Calculations on MnCo₅Pt₂ in I4/mmm, No. 139 with DFT (PBEsol) yield a net magnetic moment of 1.45 μB per atom.